Crystal & Symmetry & Theory & Nearest-neighbour Ti–Ir distance [Å] & Nearest-neighbour Zr–Ti distance [Å] \\
\hline
rhombohedral Zr$_{2}$Ti$_{3}$Ir & R-3m, no. 166 & r2SCAN & 2.59 & 3.01 \\